DFT results

The reaction SiH3(g) + Cl* → SiH3Cl(g) (abstraction by a radical) at a surface Si atom on Si(111) with chlorine termination (1.15 nm² cell) was studied in r²SCAN+rVV10, where its change in the cell's outward dipole (at the transition state, from the surface before the step) equals 0.20 e Å, its Hirshfeld charge of the reacting Cl atom (at the transition state) equals -0.08 e and its change in the cell's outward dipole (after the step, with any gaseous product gone, from the surface before the step) equals 0.03 e Å.
Within r²SCAN+rVV10, the etch step (*Si)SiH3 + *Ge-H → *Si + *Ge + SiH4(g) (SiH4 leaving, with a neighbour's H; once the site has reacted with 2 H2) on Si0.5Ge0.5(100)-2×1 with one H saturating the dangling bond of each dimer atom (at the Si that starts bonded to H at 1.48, H at 1.48, H at 1.49 and Si at 2.35 Å, whose 2.35 Å bond breaks, 1.22 nm² cell) (remark: may include the relief of strain in an etched pit; one random arrangement of the alloy) is found to have a change in the cell's outward dipole (after the step, with any gaseous product gone, from the surface before the step) of -0.02 e Å.
The etch step (*O)3TiF + HF(g) → (*O)2TiF2···*OH (HF adding across the Ti-O back bond; Ti in place of the reacting Si atom) on α-cristobalite SiO2(101) slab terminated by 4.9 single Si–OH groups per nm² of surface (1.63 nm² cell) was studied in r²SCAN+rVV10, where its change in the cell's outward dipole (with the products adsorbed, from the surface before the step) equals -0.14 e Å.
Within r²SCAN+rVV10, the etch step (*N)2(*NH)ZrF + H2O(g) → (*N)2ZrF(OH)···*NH2 (H2O adding across the Zr-N back bond (to *NH); Zr in place of the reacting Si atom; the site also has a dative bond to *NH) on β-Si3N4(0001) with NH2 and NH coverages of 6.0 and 6.0 nm⁻² (1.50 nm² cell) is found to have a change in the cell's outward dipole (with the products adsorbed, from the surface before the step) of -0.04 e Å.
The etch step (*Ge)(*GeH)2GeH + HF(g) → (*GeH)2GeHF + *GeH (HF breaking the Ge-Ge back bond) on Ge(110), with one H on each top Ge atom (1.36 nm² cell) was studied in r²SCAN+rVV10, where its change in the cell's outward dipole (at the transition state, from the surface before the step) equals 0.00 e Å, its Hirshfeld charge of the reacting F atom (at the transition state) equals -0.11 e, its Hirshfeld charge of the reacting H atom (at the transition state) equals 0.08 e and its change in the cell's outward dipole (with the products adsorbed, from the surface before the step) equals -0.11 e Å.